r²SCAN + transition-state theory run on H at an interstitial site in amorphous In-Zn oxide (In:Zn = 1:3 at. ratio), 153-atom sample no. 1 (remark: a learned potential made the glass; the activation energy is too high, to judge by measurements) finished: log10 of the defect diffusion coefficient in cm²/s for charge state +1 at 100 °C = -16.2, log10 of the defect diffusion coefficient in cm²/s for charge state +1 at 200 °C = -13.1, log10 of the defect diffusion coefficient in cm²/s for charge state +1 at 300 °C = -11.1, log10 of the defect diffusion coefficient in cm²/s for charge state +1 at 400 °C = -9.7
HSE06 (relaxed in HSE06) + transition-state theory with r²SCAN prefactors run on H at an interstitial site in amorphous In-Zn oxide (In:Zn = 5:1 at. ratio), 174-atom sample no. 4 (remark: a learned potential made the glass; the activation energy is too high, to judge by measurements) finished: log10 of the defect diffusion coefficient in cm²/s for charge state +1 at 100 °C = -19.6, log10 of the defect diffusion coefficient in cm²/s for charge state +1 at 200 °C = -15.9, log10 of the defect diffusion coefficient in cm²/s for charge state +1 at 300 °C = -13.4, log10 of the defect diffusion coefficient in cm²/s for charge state +1 at 400 °C = -11.6
HSE06 + transition-state theory with r²SCAN prefactors run on O-vacancy defect in low-density a-InGaZnO₄ (5.53 g cm⁻³), 168-atom sample no. 8 (remark: a learned potential made the glass; not checked against measurements) finished: log10 of the defect diffusion coefficient in cm²/s for charge state +2 at 100 °C = -18.9, log10 of the defect diffusion coefficient in cm²/s for charge state +2 at 200 °C = -15.4, log10 of the defect diffusion coefficient in cm²/s for charge state +2 at 300 °C = -13.2, log10 of the defect diffusion coefficient in cm²/s for charge state +2 at 400 °C = -11.7
HISS + transition-state theory with r²SCAN prefactors run on a-In-Ga-Zn-O (In:Ga:Zn = 5:1:3) containing an H_i defect, 168-atom sample no. 2 (remark: a learned potential made the glass; the activation energy is too high, to judge by measurements; the highest saddle's energy is only estimated) finished: log10 of the defect diffusion coefficient in cm²/s for charge state +1 at 100 °C = -22.9, log10 of the defect diffusion coefficient in cm²/s for charge state +1 at 200 °C = -18.0, log10 of the defect diffusion coefficient in cm²/s for charge state +1 at 300 °C = -14.8, log10 of the defect diffusion coefficient in cm²/s for charge state +1 at 400 °C = -12.6
DD-PBE0 + transition-state theory with r²SCAN prefactors run on an O vacancy in amorphous In-Ga-Zn oxide (In:Ga:Zn = 1:3:6), 154-atom sample no. 4 (remark: a learned potential made the glass; not checked against measurements; corrected for the glass's own relaxation) finished: log10 of the defect diffusion coefficient in cm²/s for charge state +2 at 100 °C = -17.1, log10 of the defect diffusion coefficient in cm²/s for charge state +2 at 200 °C = -13.7, log10 of the defect diffusion coefficient in cm²/s for charge state +2 at 300 °C = -11.5, log10 of the defect diffusion coefficient in cm²/s for charge state +2 at 400 °C = -9.9
r²SCAN + transition-state theory run on an O vacancy in amorphous Ga-Zn oxide (Ga:Zn = 1:1), 162-atom sample no. 3 (remark: a learned potential made the glass; not checked against measurements) finished: log10 of the defect diffusion coefficient in cm²/s for charge state +2 at 100 °C = -20.3, log10 of the defect diffusion coefficient in cm²/s for charge state +2 at 200 °C = -15.9, log10 of the defect diffusion coefficient in cm²/s for charge state +2 at 300 °C = -13.2, log10 of the defect diffusion coefficient in cm²/s for charge state +2 at 400 °C = -11.3
DD-PBE0 + transition-state theory with r²SCAN prefactors run on O-vacancy defect in an a-In-Zn-O film composition of In:Zn = 1:5 (atomic), 150-atom sample no. 1 (remark: a learned potential made the glass; not checked against measurements; corrected for the glass's own relaxation) finished: base-10 logarithm of the defect diffusivity in cm²/s at 100 °C, Fermi energy at the conduction band edge, with trapping at charge 0 = -20.2, base-10 logarithm of the defect diffusivity in cm²/s at 200 °C, Fermi energy at the conduction band edge, with trapping at charge 0 = -16.1, base-10 logarithm of the defect diffusivity in cm²/s at 300 °C, Fermi energy at the conduction band edge, with trapping at charge 0 = -13.3, base-10 logarithm of the defect diffusivity in cm²/s at 400 °C, Fermi energy at the conduction band edge, with trapping at charge 0 = -11.3
DD-PBE0 + transition-state theory with r²SCAN prefactors run on an O vacancy in amorphous Ga-Zn oxide (Ga:Zn = 1:5), 150-atom sample no. 1 (remark: a learned potential made the glass; not checked against measurements) finished: log10 of the defect diffusion coefficient in cm²/s for charge state +2 at 100 °C = -21.0, log10 of the defect diffusion coefficient in cm²/s for charge state +2 at 200 °C = -16.9, log10 of the defect diffusion coefficient in cm²/s for charge state +2 at 300 °C = -14.3, log10 of the defect diffusion coefficient in cm²/s for charge state +2 at 400 °C = -12.4
HSE06 + transition-state theory with r²SCAN prefactors run on a-In-Ga-Zn-O (In:Ga:Zn = 2:2:1) containing an H_i defect, 168-atom sample no. 5 (remark: a learned potential made the glass; the activation energy is too high, to judge by measurements) finished: log10 of the defect diffusion coefficient in cm²/s for charge state +1 at 100 °C = -18.0, log10 of the defect diffusion coefficient in cm²/s for charge state +1 at 200 °C = -14.4, log10 of the defect diffusion coefficient in cm²/s for charge state +1 at 300 °C = -12.0, log10 of the defect diffusion coefficient in cm²/s for charge state +1 at 400 °C = -10.3
HSE06 (relaxed in HSE06) + transition-state theory with r²SCAN prefactors run on an O vacancy in amorphous In-Ga oxide (In:Ga = 2:1), 180-atom sample no. 4 (remark: a learned potential made the glass; not checked against measurements) finished: log10 of the defect diffusion coefficient in cm²/s for charge state +2 at 100 °C = -20.7, log10 of the defect diffusion coefficient in cm²/s for charge state +2 at 200 °C = -16.5, log10 of the defect diffusion coefficient in cm²/s for charge state +2 at 300 °C = -13.8, log10 of the defect diffusion coefficient in cm²/s for charge state +2 at 400 °C = -11.9
r²SCAN + transition-state theory run on an O vacancy in amorphous In-Ga-Zn oxide (In:Ga:Zn = 1:1:2), 162-atom sample no. 6 (remark: a learned potential made the glass; not checked against measurements) finished: base-10 logarithm of the defect diffusivity in cm²/s at 100 °C, Fermi energy at the conduction band edge, with trapping at charge 0 = -18.1, base-10 logarithm of the defect diffusivity in cm²/s at 200 °C, Fermi energy at the conduction band edge, with trapping at charge 0 = -14.6, base-10 logarithm of the defect diffusivity in cm²/s at 300 °C, Fermi energy at the conduction band edge, with trapping at charge 0 = -12.3, base-10 logarithm of the defect diffusivity in cm²/s at 400 °C, Fermi energy at the conduction band edge, with trapping at charge 0 = -10.7
r²SCAN + transition-state theory run on interstitial H in amorphous In-Ga oxide (In:Ga = 1:1), 180-atom sample no. 1 (remark: a learned potential made the glass; the activation energy is too high, to judge by measurements) finished: log10 of the defect diffusion coefficient in cm²/s for charge state +1 at 100 °C = -19.8, log10 of the defect diffusion coefficient in cm²/s for charge state +1 at 200 °C = -16.0, log10 of the defect diffusion coefficient in cm²/s for charge state +1 at 300 °C = -13.5, log10 of the defect diffusion coefficient in cm²/s for charge state +1 at 400 °C = -11.7
HISS + transition-state theory with r²SCAN prefactors run on interstitial H in amorphous In-Ga-Zn oxide (In:Ga:Zn = 2:3:1), 174-atom sample no. 2 (remark: a learned potential made the glass; the activation energy is too high, to judge by measurements) finished: log10 of the defect diffusion coefficient in cm²/s for charge state +1 at 100 °C = -21.0, log10 of the defect diffusion coefficient in cm²/s for charge state +1 at 200 °C = -16.9, log10 of the defect diffusion coefficient in cm²/s for charge state +1 at 300 °C = -14.3, log10 of the defect diffusion coefficient in cm²/s for charge state +1 at 400 °C = -12.4
DD-PBE0 + transition-state theory with r²SCAN prefactors run on a-In-Ga-Zn-O (In:Ga:Zn = 10:1:1) containing an H_i defect, 177-atom sample no. 4 (remark: a learned potential made the glass; the activation energy is too high, to judge by measurements) finished: log10 of the defect diffusion coefficient in cm²/s for charge state +1 at 100 °C = -21.6, log10 of the defect diffusion coefficient in cm²/s for charge state +1 at 200 °C = -17.5, log10 of the defect diffusion coefficient in cm²/s for charge state +1 at 300 °C = -14.9, log10 of the defect diffusion coefficient in cm²/s for charge state +1 at 400 °C = -13.0
DD-PBE0 + transition-state theory with r²SCAN prefactors run on O-site vacancy in amorphous quaternary In–Ga–Zn–O, In:Ga:Zn = 2:1:1, 171-atom sample no. 7 (remark: a learned potential made the glass; not checked against measurements; corrected for the glass's own relaxation) finished: base-10 logarithm of the defect diffusivity in cm²/s at 100 °C, Fermi energy at the conduction band edge, with trapping at charge 0 = -20.5, base-10 logarithm of the defect diffusivity in cm²/s at 200 °C, Fermi energy at the conduction band edge, with trapping at charge 0 = -16.3, base-10 logarithm of the defect diffusivity in cm²/s at 300 °C, Fermi energy at the conduction band edge, with trapping at charge 0 = -13.6, base-10 logarithm of the defect diffusivity in cm²/s at 400 °C, Fermi energy at the conduction band edge, with trapping at charge 0 = -11.8
r²SCAN + transition-state theory run on interstitial H in amorphous In-Ga-Zn oxide (In:Ga:Zn = 1:3:2), 168-atom sample no. 1 (remark: a learned potential made the glass; the activation energy is too high, to judge by measurements) finished: log10 of the defect diffusion coefficient in cm²/s for charge state +1 at 100 °C = -19.5, log10 of the defect diffusion coefficient in cm²/s for charge state +1 at 200 °C = -15.6, log10 of the defect diffusion coefficient in cm²/s for charge state +1 at 300 °C = -13.1, log10 of the defect diffusion coefficient in cm²/s for charge state +1 at 400 °C = -11.3